DFT results

[perturbation theory (r²SCAN)] Mg7SiN6 (Ibam): electronic permittivity, as AMSET was given it = 4.8
[perturbation theory (r²SCAN)] Na2ZnSiTe4 (I-42m): electronic permittivity, as AMSET was given it = 7.7
[perturbation theory (r²SCAN)] In4Se3S (P63mc): electronic permittivity, as AMSET was given it = 6.5
[perturbation theory (r²SCAN)] BiSbTe₃ (R3m, No. 160): electronic permittivity, as AMSET was given it = 29.5
[perturbation theory (r²SCAN)] CdP4 (P21/c): electronic permittivity, as AMSET was given it = 11.5
[perturbation theory (r²SCAN)] YVNi₂Sn₂ (R3m, No. 160): electronic permittivity, as AMSET was given it = 25.8
[perturbation theory (r²SCAN)] AlSiCN (P3m1, No. 156): electronic permittivity, as AMSET was given it = 5.3
[perturbation theory (r²SCAN)] AgAlTe2 (I-42d): electronic permittivity, as AMSET was given it = 7.6